Computed values

1. Nb2WFe in P4/mmm, tetragonal: DFT-r2SCAN Nb atomic magnetic moment μ(Nb) -0.31 μ_B, W atomic magnetic moment μ(W) 0.10 μ_B, Fe atomic magnetic moment μ(Fe) 2.21 μ_B
2. SrCuMn2Se4 in Cmcm: DFT-r2SCAN Cu atomic magnetic moment μ(Cu) -0.07 μ_B, Mn atomic magnetic moment μ(Mn) 4.31 μ_B
3. YPd6O8 in Fm-3m, cubic: DFT-r2SCAN Pd atomic magnetic moment μ(Pd) 0.07 μ_B
4. Ba4SnSbO in Cmcm, orthorhombic: r2SCAN+rVV10 Sn atomic magnetic moment μ(Sn) 0.38 μ_B
5. Ba2CoB6O12 in R-3, rhombohedral: r2SCAN+U Co atomic magnetic moment μ(Co) 2.67 μ_B
6. Y6IrGe2 in P-62m, hexagonal: DFT-r2SCAN Ge atomic magnetic moment μ(Ge) -0.06 μ_B
7. RbPtF6 in P-1, triclinic: DFT-r2SCAN Pt atomic magnetic moment μ(Pt) 0.39 μ_B
8. Fr2NpS3 in C2/c, monoclinic: r2SCAN+rVV10 Np atomic magnetic moment μ(Np) 2.81 μ_B